DFT results

According to r2SCAN+rVV10, tetrakis(dimethylamido)hafnium adsorbed on a full inhibitor layer of pyridine (bound by pyridine → C5H4N* + H*; 3.8 per nm²), less one molecule per cell, on bare C54 TiSi2(001) surface (1.57 nm² cell) (remark: not checked against measurements; the slab has a lower form) has a molecular adsorption energy (negative if bound) of -0.95 eV.
At the rev-vdW-DF2//r2SCAN+rVV10 level, (diethylamino)trimethylsilane adsorbed on bare (111) face of copper (0.88 nm² cell) (remark: this method missed its lab check on desorption) shows a molecular adsorption energy (negative if bound) of -0.67 eV.
At the HSE06-D3(BJ)//r2SCAN+rVV10 level, (1-ethyl-1,4-cyclohexadiene)(ethylbenzene)ruthenium adsorbed on a full inhibitor layer of acetylacetone (enol) (bound by Hacac + NH2* → C5H7O2* + NH3; 3.4 per nm²) on a-Si3N4 with an areal density of 4.3 per nm² for NH2 and 4.3 per nm² for NH (1.16 nm² cell) (remark: not checked against measurements; crowded by its periodic images; one patch of a glass that a learned potential made; the slab has a lower form) shows a molecular adsorption energy (negative if bound) of -0.93 eV.
At the optB88-vdW//r2SCAN+rVV10 level, bis(ethylbenzene)molybdenum adsorbed on a full inhibitor layer of 3-hexyne (bound by hexyne → C6H9* + ½ H2; 3.4 per nm²) on bare (110) face of tungsten (1.48 nm² cell) (remark: not checked against measurements; a structure isn't fully relaxed) shows a molecular adsorption energy (negative if bound) of -1.08 eV.